Within rev-vdW-DF2, cyclo[CCCH2CH2CHCHCH2CH]* + O* → cyclo[CCCH2CHCHCHCH2CH]* + OH* on Rh(211) (remark: not checked against measurements) is found to have a reaction energy at infinite separation of the adsorbed species of -0.20 eV.
decomposition of adsorbed RuH(PF2)2(PF3) to adsorbed RuH(PF2)(PF3) and adsorbed PF2 on the Ru(0001) surface was studied in RPBE//rev-vdW-DF2 (remark: this method puts whole depositions too far uphill), where its reaction energy at infinite separation of the adsorbed species equals 0.20 eV.
Within r2SCAN+rVV10, the reaction MoCl5 → MoCl4* + Cl* at a full inhibitor layer of pentanenitrile (bound by BuCN → C5H8N* + ½ H2; 2.6 per nm²) on Mo (110), bare (1.54 nm² supercell) (remark: not checked against measurements; other bonds change too) is found to have a ΔE_r for forming the adsorbed products from the non-interacting reactants of -2.46 eV.
The reaction O-H* + BuCN → O-(BuCN·H)* (BuCN = pentanenitrile) on non-crystalline SiO2 with 4.1 surface OH groups per square nanometer (1.45 nm² supercell) was studied in optB88-vdW//r2SCAN+rVV10 (remark: not checked against measurements; one patch of a glass that a learned potential made; the slab has a lower form), where its ΔE_r for forming the adsorbed products from the non-interacting reactants equals -0.46 eV.